1. monoclinic Mg2CrTaN4 [P2/m, No. 10], -0.75% uniaxial deformation along [100]: PBEsol largest on-site spin moment 2.397 Bohr magnetons, ΔE vs. the undeformed cell 0.757 meV atom⁻¹, tension-positive uniaxial stress -3.132 GPa
2. triclinic Pb4Cu4TeSSe4 [P-1, No. 2], (100) plane strained biaxially by +2.4%: r²SCAN volume 24.1 A^3/atom
3. tetragonal Zr2O [P42/mnm, No. 136]: PBEsol D(E) averaged from about 0.2 eV below to about 0.2 eV above EF 0.508 states/eV per atom
4. C24H12 [P21/c], at 4 GPa: HSE06+D3 maximum distance from C to its first-shell neighbors 1.414 Å, relative change in volume ΔV/V0 -16.35 %
5. tetragonal K3SeO4F [I4/mcm, No. 140]: AM05 calculated smallest valence-to-conduction band gap at the same k-point 4.370 eV
6. tetragonal Y2Ni3ZnGe4 [P-4m2, No. 115], at 12 GPa: HSE06 volume 14.9 A^3/atom
7. orthorhombic GePb5C5Sn [Pmm2, No. 25]: r²SCAN+rVV10 D(E) averaged from about 0.4 eV below to about 0.4 eV above EF 0.157 states/eV per atom
8. orthorhombic Sr4Ag3Sn [Pmm2, No. 25], (001) plane strained biaxially by +3%: AM05 D(E) averaged from about 0.2 eV below to about 0.2 eV above EF 0.694 states/eV per atom